First-principles data

r²SCAN run on MoSi2 (#139), C11b, compression ∥ [001], all other σ_ij = 0 finished: ε_trans (⊥ load, ⊥ [100]) at ε_axial = −12% = 2.9 %, ε_trans (⊥ load, ⊥ [100]) at ε_axial = −14% = 3.7 %, ε_trans (⊥ load, ⊥ [100]) at ε_axial = −16% = 4.8 %
r²SCAN run on NbN (#225), under [100] uniaxial tensile stress (remark: in r2SCAN the structure is unstable, or nearly so, even before it's strained) finished: strain perpendicular to both the pulling direction and [010] at 1% axial extension = -0.2 %, strain perpendicular to both the pulling direction and [010] at 2.5% axial extension = -0.4 %, strain perpendicular to both the pulling direction and [010] at 5% axial extension = -0.9 %, strain perpendicular to both the pulling direction and [010] at 7.5% axial extension = -1.3 %, strain perpendicular to both the pulling direction and [010] at 10% axial extension = -1.7 %, strain perpendicular to both the pulling direction and [010] at 12.5% axial extension = -2.1 %
r²SCAN run on Si (#227), ordered substitutional alloy with Ti occupying 1/16 of the Si sites, neutral Si15Ti supercell, space group F-43m, uniaxial tension along [111], all other stress components relaxed finished: lateral strain ε_lat parallel to [1-10] at 15% axial extension = -2.8 %, lateral strain ε_lat parallel to [1-10] at 17.5% axial extension = -3.1 %, lateral strain ε_lat parallel to [1-10] at 18.4% axial extension = -3.3 %, lateral strain ε_lat parallel to [1-10] at 20% axial extension = -3.5 %, lateral strain ε_lat parallel to [1-10] at 22.5% axial extension = -3.5 %
r²SCAN run on AlN (P63mc), ordered alloy with P on 1 of 8 N sites, wurtzite structure, neutral Al8N7P cell of symmetry P3m1, in tension along [0001], other stresses relaxed finished: lateral strain ε_lat parallel to [2-1-10] at 11.9% axial extension = -1.5 %, lateral strain ε_lat parallel to [2-1-10] at 12.5% axial extension = -1.5 %
r²SCAN run on InP (#216), relaxed [100] tensile loading at a fixed hydrostatic pressure of −2 GPa, stress and strain measured from equilibrium at that pressure finished: strain perpendicular to both the pulling direction and [010] at 30% axial extension = -5.3 %, strain perpendicular to both the pulling direction and [010] at 32.5% axial extension = -5.7 %, strain perpendicular to both the pulling direction and [010] at 35% axial extension = -6.1 %, strain perpendicular to both the pulling direction and [010] at 37.5% axial extension = -6.5 %, strain perpendicular to both the pulling direction and [010] at 40% axial extension = -7.2 %
r²SCAN run on Rh (#225), constant hydrostatic P = 4 GPa, tension ∥ [100], other σ_ij relaxed, σ and ε referenced to the state under P alone (remark: run without spin, though a magnetic state lies lower at the highest stress) finished: lateral strain ε_lat parallel to [010] at 1% axial extension = -0.3 %, lateral strain ε_lat parallel to [010] at 2.5% axial extension = -0.7 %, lateral strain ε_lat parallel to [010] at 5% axial extension = -1.4 %, lateral strain ε_lat parallel to [010] at 7.5% axial extension = -2.0 %, lateral strain ε_lat parallel to [010] at 10% axial extension = -2.5 %
r²SCAN run on In (I4/mmm), body-centred tetragonal structure, in tension along [001], other stresses relaxed (remark: in r2SCAN the structure is unstable, or nearly so, even before it's strained) finished: lateral strain ε_lat parallel to [100] at 30% axial extension = -6.4 %, lateral strain ε_lat parallel to [100] at 32.5% axial extension = -6.5 %, lateral strain ε_lat parallel to [100] at 35% axial extension = -6.7 %, lateral strain ε_lat parallel to [100] at 37.5% axial extension = -6.8 %, lateral strain ε_lat parallel to [100] at 40% axial extension = -6.9 %, lateral strain ε_lat parallel to [100] at 42.5% axial extension = -7.0 %
PBEsol run on Co (P63/mmc), under a constant hydrostatic tension of 2 GPa, in tension along [2-1-10], other stresses relaxed, stress and strain counted from the hydrostatic state finished: lateral strain ε_lat parallel to [0001] at 10% axial extension = -2.0 %